First-principles data

crystal, space group, method, mean atomic volume [Å³ per atom]
CoMnO6Tl2, "R3, #146", r2SCAN+U, 11.3